Computed values

According to r2SCAN+rVV10, GaNbSbO5 in P-1 has a volume of 13 Å³ per atom.

At the HSE06 level, Ba2Mn2Zn2As2Te3 in I-4m2 shows a computed band gap of 1.3 eV.

According to r2SCAN+U, Mg3TiO4 in P-3m1 has a density of 3.96 g/cm³ and an energy above competing phases of 60 meV/atom.

At the r2SCAN+rVV10 level, Ga2C in C2 shows a net moment of 0.0 μB per atom.

At the r2SCAN+rVV10 level, a Na4CdO3(100) slab in I-4m2 shows a surface energy of 0.6 J/m².

At the r2SCAN level, zinc aluminum selenide in I41/a shows a density of 3.61 g/cm³, an energy above competing phases of 55 meV/atom and a cohesive energy of 3.62 eV/atom. Measurements on ZnAl2Se4 (I-4) find a density of 4.37 g/cm³ (direct experimental density, not x-ray).

At the derived from DFT (r2SCAN) level, AlO(NO3) in P61 (start: r²SCAN) shows a band gap of the r2SCAN run from which G0W0 starts of 3.90 eV.

At the r2SCAN+U level, lanthanum nickel manganite in P-1 shows a density of 6.63 g/cm³ and an energy above competing phases of 92 meV/atom.